1. rutile-type osmium(IV) oxide: DFT (PBEsol) product of resistivity and electron mean free path along the c direction 16.02 10⁻¹⁶ Ω m²